Simulation summary

Compound, System, Functional, Remark, ΔΔE_ads vs. clean surface (positive = weaker binding) [eV]
CHOH(ads) on CO-precovered Mo(110) with a CO areal density of 7.1 × 10^14 cm⁻², surface cell area 1.12 nm², r²SCAN+rVV10//rev-vdW-DF2, the same calculation in rev-vdW-DF2 missed its lab check on clean surfaces; an adsorbed state may be short-lived, 0.09
atomic O adsorbed on Ru(10-15) precovered with 1.2 dmbd per nm², "1.69 nm² cell, dmbd: 2,3-dimethylbutadiene", r²SCAN+rVV10//rev-vdW-DF2, the same calculation in rev-vdW-DF2 missed its lab check on clean surfaces; the clean surface's cell may differ in width, -0.09
HCO on acac-precovered Ir(211) (1.6 acac/nm²), "1.82 nm² cell, acac: acetylacetonate", RPBE//rev-vdW-DF2, the same calculation in rev-vdW-DF2 missed its lab check on clean surfaces; the layer has a lower arrangement that the search missed; the search may have missed a lower arrangement of the layer; the clean surface's cell may differ in width, 0.07